First-principles data

Compound; System; Theory; Remark; Work of cleaving inside the TiSi2, leaving its interfacial layer attached [J/m²]
coherent interface of C54 TiSi2(001) with O-terminated α-quartz SiO2(0001); matched at 1:1 surface cells, rotated by 0.1°, SiO2 strained by -2.9% and -3.4%, with a the shortest axis and c the longest; RPBE; "not checked against measurements; an idealized interface; the partner is strained, as a thick film wouldn't be; the bare oxygen-rich face may have a lower form"; 2.81